r²SCAN+rVV10 with HSE06 band edges gives potassium bromide (100) with a SrNiF$_6$ (11-20) overlayer, coincidence cell 2 a valence offset (film less substrate) of -2.77 eV and a conduction offset (film less substrate) of -4.45 eV.